Computed values

- AlN (P63mc), Y on Al's site at the threading edge (a-type) dislocation, Burgers vector 1/3⟨11-20⟩, line along [0001], glide plane (1-100), core structure: 4 ring, one defect per 10.0 Å of line: dielectric-dependent r2SCAN hybrid on r2SCAN geometries (remark: the same calculation in r2SCAN missed its lab check in Si; the clean core has a lower form, which was corrected for) dislocation binding energy of the defect with charge 0, positive if attractive 3.85 eV
- hexagonal NbSi₂ (P6₂22), free-standing (101̄1) nanofilm (thickness 0.43 nm), 11-layer slab, Si-terminated on both sides, outermost Si–Si interlayer spacing 0.67 Å before relaxation: r2SCAN meta-GGA (remark: this method missed its lab check on elements' work functions; the relaxation wasn't fully converged; magnetic here, unlike the bulk, perhaps spuriously) electron work function 4.88 eV
- Hf solute at the (112̄1)[11̄00] symmetrical tilt grain boundary in hcp Ru, one solute per 0.84 nm² of boundary area: r2SCAN meta-GGA (remark: this method missed its lab check) energy change on moving the solute from a substitutional site in bulk Ru to the most stable segregation site -0.50 eV
- (101) surface of α-cristobalite SiO₂ with 4.9 Q³ silanols/nm², band of the antisymmetric Ge-O stretch of OH bonded to Ge (one mode per cell) at the reacting site before the step Ge-O-H* + Hf(NMe2)4 → Ge-O-Hf(NMe2)3* + HNMe2 (earlier: GeCl4 binds at O-H and loses Cl as HCl, then H2O replaces the grafted group's Cl with OH, releasing HCl (three times)), cell area 1.6 nm²: rev-vdW-DF2 avg. bond length (stretching bonds) 1.762 Å
- interstitial oxygen near the interface between amorphous ZrO₂ and the underlying amorphous Al₂O₃, d = 4.4 Å into a-ZrO₂ (interface 2), coordination 2 O + 1 Zr for charge +2 and 3 Zr for charge -2: TASK (remark: one site in one model; one charge is only metastable; the glass itself may hold the carrier; the same calculation in HSE06 missed its lab check) Et − Ev (+2/+1), a-ZrO₂ -0.40 eV
- surface reaction CH₃CCHNCH₃* → CH₃NCHCCH₂* + H* over θ-CuAl₂(101) (Al/Cu termination): harmonic transition-state theory on RPBE//rev-vdW-DF2 (remark: the surface itself rearranges) log10 of the rate constant of the forward reaction in s⁻¹ at 200 °C -0.1, log10 of the rate constant of the forward reaction in s⁻¹ at 300 °C 2.3, log10 of the rate constant of the forward reaction in s⁻¹ at 400 °C 3.9
- amorphous In-Ga-Zn oxide (In:Ga:Zn = 1:4:1), O atom (bonded to 1 In and 2 Ga; 3.26 Å from the defect) at an O vacancy holding one H (charge -1; as H on metal; the missing O was bonded to 3 Ga; nearest metals Ga at 1.5 Å, Ga at 2.1 Å, Ga at 2.4 Å, Ga at 3.7 Å and Ga at 3.8 Å): LAK on r2SCAN geometries (remark: such values missed their lab check; a learned potential made the glass; metals trap two of the electrons, and in HSE06 such forms are almost never as stable as charge +1) electric quadrupole coupling constant C_Q of the O-17 nucleus 3.80 MHz
- MgO (Fm-3m), Hg on Mg's site, net spin 1 μB at charge -1 and 0 μB at charge -2: DD-r2SCAN total mass-weighted distortion ΔQ (-1/-2) 1.26 amu^½ Å, ΔR_max between charge states -1 and -2 0.09 Å
- an O vacancy in amorphous In-Sn oxide (In:Sn = 9:1): DD-PBE0 (remark: a learned potential made the glass; not checked against measurements) σ of the lowest one-hop vacancy barrier over sites, charge +2 0.26 eV
- amorphous Ga-Zn oxide (Ga:Zn = 2:1), Zn atom (with a share of the trapped electrons; neighbours O at 2.01, 2.10 and 2.11 Å; nearest metal Ga at 2.40 Å; 1.58 Å from the defect) at an O vacancy with one H 2.5 Å away (charge -1; as H on metal; the missing O was bonded to 2 Ga and 2 Zn; the metals nearest to the vacant site are Zn at 1.6 Å, Ga at 2.1 Å, Ga at 2.2 Å, Zn at 2.4 Å and Ga at 3.6 Å): HSE06 on r2SCAN geometries (remark: such values missed their lab check; a learned potential made the glass; metals trap two of the electrons) electric quadrupole interaction constant C_Q(⁶⁷Zn) 24.4 MHz, electric-field-gradient (EFG) asymmetry η 0.51
- GeS₂ in non-crystalline form, reaction S-S + HCl → S-Cl + H-S of one molecule with one S-S bond, d(S–S) = 2.06 Å for a single typical bond, attacked S: 1 S, 1 Ge, leaving S: 1 S, 1 Ge, 100° to the bond: PBE0-D3(BJ) on r2SCAN+rVV10 geometries (remark: a learned potential made the glass; the molecule splits at another bond first) theoretical cell bandgap at the Γ point after the reaction 2.83 eV
- HI on Mo₃Si(110) with Si termination and an I precoverage of 6.7 per nm², surface cell area 1.35 nm²: RPBE//rev-vdW-DF2 (remark: the same calculation in rev-vdW-DF2 missed its lab check on clean surfaces) binding energy to the surface (negative if bound) 0.05 eV
- the third transition state in the aqueous cleavage of the Si-O bond of Si(OH)3-OH by H2PO4⁻, 3 further explicit waters, etchant at 1 mol/L, associative path; at this point: Si-O breaks: ωB97M-V/SMD//B3LYP-D4 WBI(Si–O_leaving) 0.23, IAO partial charge of the central Si 1.90 e, net atomic charge of the leaving O from IAO population analysis -0.73 e
- Al(CH₂CHCH₂)(C₂H₅)* → Al(CH₂CHCH₂)* + C₂H₅* on Al-terminated NiAl(100): rev-vdW-DF2 (remark: the barrier may be far too high, as the path may not begin at the reactant's lowest pose) Al-C bond length in the transition state (breaking bond) 2.39 Å, magnitude of the imaginary frequency at the transition state in the rigid-slab approximation 71 cm-1, total net Bader charge of the adsorbed species in the TS geometry -2.09 e, ZPE correction to Ea,fwd -0.03 eV
- wurtzite GaN (P63mc), B on Ga's site next to Zn on Ga's site, charge -1: r2SCAN meta-GGA Bader partial charge q on one nitrogen atom lying 3.4 Å from the defect center -1.60 e, Ga Bader charge averaged over 2 atoms located 3.6 Å from the center of the defect 1.61 e, Bader partial charge q on one nitrogen atom lying 3.6 Å from the defect center -1.61 e, Ga Bader charge averaged over 3 atoms located 4.1 Å from the center of the defect 1.60 e, Bader partial charge q on one gallium atom lying 4.2 Å from the defect center 1.61 e
- gaseous Cu(acac)(thf), name: (acetylacetonato)(tetrahydrofuran)copper: PBE0-D3(BJ)//ωB97X-D3(BJ) (remark: not checked against measurements) adiabatic ionization potential 6.13 eV